First-principles data

CaPtO₃ (110) with a TiAl₃ (112) overlayer, coincidence cell 2 was studied in r2SCAN+rVV10, where its shortest distance across equals 1.73 Å and its interface dipole equals -0.995 eV.
Fm-3m VN(100) on Pnma PbBr2(100) was studied in r2SCAN+rVV10, where its shortest distance across equals 2.62 Å and its interface dipole equals -1.43 eV.
Rb₂TeCl₆ (100) with an AuZn (100) overlayer was studied in r2SCAN+rVV10, where its shortest distance across equals 2.36 Å and its interface dipole equals 1.13 eV.
KTaO₃ (110) with a Nb (110) overlayer was studied in r2SCAN+rVV10, where its shortest distance across equals 2.09 Å and its interface dipole equals 0.719 eV.